Computed values

| Crystal | Case | Method | Remark | ΔE_seg (bulk Cu substitutional reference, negative = exothermic segregation) [eV] |
|---|---|---|---|---|
| Mn solute at the Σ3 (112)[11̄0] STGB in fcc Cu | Cu-site substitution, d = 2.5 Å from the GB plane, GB area per solute 0.63 nm² | r2SCAN | this method missed its lab check | 0.02 |